Si(001)-(2×1) with all other surface sites capped by Cl, reaction AsH3(g) → AsH2* + H* (dissociative adsorption) at the two atoms of one dimer (bare Si and bare Si), 2.36 nm² supercell by r2SCAN+rVV10 -> d_As-Si (new bond, final state) 2.38 Å, d_H-Si (new bond, final state) 1.49 Å
otherwise H-terminated Si(110), reaction AsH3(g) → AsH2* + H* (dissociative adsorption; AsH2 goes to the Si atom and H to the Ge atom) at two bonded surface atoms (bare Si and bare Ge), 1.25 nm² supercell by r2SCAN+rVV10 -> d_As-Si (new bond, final state) 2.39 Å, d_H-Ge (new bond, final state) 1.54 Å
clean Si(001)-2x1, one Ga in the nearest non-bonded like site of the top layer, reaction AsH3(g) → AsH2* + H* (dissociative adsorption) at the two atoms of one dimer (bare Si and bare Si), 2.36 nm² supercell by r2SCAN+rVV10 -> d_As-Si (new bond, final state) 2.38 Å, d_H-Si (new bond, final state) 1.49 Å